First-principles data

[DFT (PBEsol)] hcp Li (P6₃/mmc, #194): calculated band gap = 0.0 eV [expt.: Li (bcc, Im-3m): band gap 0 eV (a metal, no gap)]